Calculations on the zinc beryllium sulfide Zn₃BeS₄ [I4̄2m] with G0W0@r2SCAN (with r2SCAN's spin-orbit coupling added) yield a smallest direct bandgap in single-shot GW (G₀W₀) with spin–orbit effects of 4.45 eV and a calculated G₀W₀+SOC gap difference Eg(direct) − Eg(fundamental) of 0.00 eV. Calculations on Cr₃(PO₄)₂(102̄) surface [P2₁/c] with r2SCAN+U yield an E_surf of 0.74 J m-2.